Calculated properties

wurtzite GaN (space group P63mc), Fe on Ga's site next to S on N's site, charge 0, spin 2, about Cs symmetry, nucleus: S with 3 Ga at 2.23 to 2.24 Å and 1 Fe at 2.29 Å, part of the defect, 2.29 Å from the atom with the most spin
functional: HSE
remark: the isotropic part lacks core polarization
smallest-magnitude principal value of the ³³S hyperfine tensor: 10.5 MHz
sulfur-33 hyperfine interaction principal value of second-largest magnitude: 10.7 MHz
largest-magnitude principal component of A(³³S): 13.8 MHz